DFT results

At the DFT (PBEsol) level, a (11-20) film of KCuTe (about 11 Å thick (on the ordered crystal's own axes)) shows a cell parameter a of 5.049 angstrom, a b of 7.597 angstrom, an average nearest-neighbour interatomic distance of 2.748 angstrom and a separation of the outermost nuclei along the surface normal of 9.129 angstrom.